{"compound": "V11Co", "space_group": "Immm", "system": "+2.4% uniaxial strain along [001], other dimensions held", "method": "MEAM (force field)", "total energy per atom referenced to zero strain [meV atom⁻¹]": 5.225, "axial stress under uniaxial loading (tensile positive) [GPa]": 5.065}